First-principles data

Formula & Symmetry & System & Functional & Result \\
\hline
rhombohedral AuBi₆Pd & R3̄, rhombohedral & - & optB88-vdW & density of states within about 0.4 eV of the Fermi level 0.508 states/eV per atom \\
1T-titanium diselenide & P3̄m1, trigonal & Si_Ti, 1 of 9 replaced & SOGGA & density of states within about 0.4 eV of the Fermi level 0.359 states/eV per atom \\
hexagonal Fe₅Si₃ & P6₃/mcm, hexagonal & Li_Fe (8-fold site), 3.33% Li substitution & BEEF-vdW & density of states within about 0.4 eV of the Fermi level 0.847 states/eV per atom; spin polarisation near the Fermi level -35.73 %; net spin moment of the cell 41.7 μB; largest spin moment on one atom 1.796 μB \\
rhombohedral Pd₂Te₃ & R3̄m, rhombohedral & V_Pd⁰, 35-atom supercell & HSE06 & density of states within about 0.4 eV of the Fermi level 0.458 states/eV per atom \\